Q: What does HLE16 give for Bi4SeTe5 (space group No. 10) (remark: doubtful)?
A: The extinction coefficient κ (λ = 589 nm) is 3.121.

Q: What does PBEsol+DMFT give for a neutral In vacancy in Cs2InCrI6 (space group Fm-3m) (40-atom cell) (remark: not the ground state)?
A: The largest long-lived d-shell local moment in the paramagnetic state is 4.008 μB and the largest instantaneous d-shell magnetic moment is 4.137 μB.

Task: estimate the PET-MAD-S 1.6 (machine-learned potential) result for Al substituting for Ga in SrGaSi (space group P-6m2) (1 in 8).
Answer: substitution energy E_sub 0.22 eV

Task: estimate the HSE06 result for Na5RuO4 (space group No. 12).
Answer: mass per unit volume 3.218 g/cm^3, mean nearest-neighbor separation 2.123 Å, length of lattice vector a 5.486 Å, lattice constant b 10.13 Å, unit-cell parameter c 5.517 Å and conventional-cell β 109.5 °